Computed values

Formula	Case	Functional	Length of the Zr–N bond to the leaving group [Å]	Imaginary-mode frequency νi (magnitude) [1/cm]
the second transition state in the aqueous cleavage of the Zr-N bond of Zr(OH)3-NHZr(OH)3 (a cluster model of the oxidised surface of a nitride of Zr) by HF	3 further explicit waters, etchant at 1 mol/L, a path on which the metal first binds the new group; at this point: Zr-N breaks	B3LYP-D4/C-PCM	3.378	115